DFT results

RPBE//rev-vdW-DF2 gives AlH3(N(CH3)3) adsorbed on Ru(0001) precovered with 3.1 Me-amd per nm² (1.59 nm² cell, Me-amd: N,N'-dimethylacetamidinate) (remark: a rough estimate, and no saddle) an energy barrier for the molecule to penetrate the adlayer, relative to the gas phase of 1.63 eV.
r2SCAN+rVV10//rev-vdW-DF2 predicts that SiH3CH3 adsorbed on Ru/Si-terminated CsCl-type RuSi(110) precovered with 8.2 CH3 per nm² (A = 0.97 nm²) (remark: a rough estimate, and no saddle; the path's top lies elsewhere) has an energy barrier for the molecule to penetrate the adlayer, relative to the gas phase of 0.45 eV.